A surface Mo atom (bonded to 10 Mo, and to N of the adsorbate; 0.1 Å above the adsorbate-free surface's top heavy atom) beside intact adsorbed SiMe3(NMe2) on bare Mo(110) (coverage 0.89 per nm²) was studied in PBEsol ΔSCF on r²SCAN+rVV10 geometries (remark: its lab check passed, but had no case like this; at best metastable, as a reacted form is lower), where its EB(Mo 3d5/2) (EF = 0, calibrated to one experimental line) equals 227.79 eV and its Mo 3d5/2 chemical shift referenced to the substrate's own Mo 3d5/2 line equals -0.10 eV.